Calculated properties

| Crystal | Case | Functional | d(O–S) [Å] |
|---|---|---|---|
| gaseous thionyl chloride (SOCl2) | O atom (bonded to S), isolated-molecule calculation | r2SCAN+rVV10 | 1.44 |